silver platinum fluoride (Ag6PtF12) [R-3] by DFT-r2SCAN => K0 63 GPa